First-principles data

r2SCAN+rVV10 run on otherwise clean Ge(001)-2×1, strained by −3.0% in its plane, reaction SiH2Cl* → SiH2* + Cl* (decomposition of an adsorbed fragment; the group's Cl moves to a surface Ge atom that is three or more bonds from its site, and its Si atom bonds to a surface Ge atom that is two bonds from its site) at the two atoms of one dimer (Ge-SiH2Cl and Ge-Cl), 2.41 nm² cell (remark: other bonds change too; the reference surface relaxed to a lower form) finished: transition-state interatomic distance of the Cl–Ge bond made in the reaction = 2.46 Å, transition-state interatomic distance of the Si–Ge bond made in the reaction = 2.87 Å, TS bond length of the Si–Cl bond that is cleaved = 2.46 Å, lower bound on the magnitude of the imaginary frequency at the transition state = 164 cm-1